First-principles data

MgBaO₂ (P4/nmm), pressure: 12 GPa | HSE06 | theoretical electronic band gap: 4.29 eV